DFT (PBEsol) run on B2 AuMg(110), 9.2 Å film finished: surface energy σ = 1.0 J m⁻²
SevenNet-0 (machine-learned potential) run on B2 PdAl (Pm-3m), (110) surface, 10.8 Å film finished: surface energy σ = 1.0 J m⁻²
SevenNet-0 (machine-learned potential) run on CoNiCu2(100) (I-4m2, tetragonal), 3.5 Å film finished: surface energy σ = 1.8 J m⁻²
DFT (PBE) run on TaTiRu2(110) (P4/mmm, tetragonal), 4.4 Å film finished: surface energy σ = 2.2 J m⁻²
Stillinger-Weber (force field) run on Cd2ZnS2Se(11-20) (P3m1, trigonal), 8.3 Å film finished: surface energy σ = 0.9 J m⁻²
DFT-LDA run on Cd2HgZn2S5 (R3m), (11-20) surface, 6.0 Å film (remark: doubtful: it includes the strain energy of another functional's geometry) finished: surface energy σ = 0.5 J m⁻²
RPBE run on OsPtO4 (Cmmm), (010) surface, 12.9 Å film finished: surface energy σ = 0.7 J m⁻²
vdW-DF-C09 run on CaLaAlO4 (I4mm), (100) surface, 9.3 Å film (remark: doubtful: it includes the strain energy of another functional's geometry) finished: surface energy σ = 1.7 J m⁻²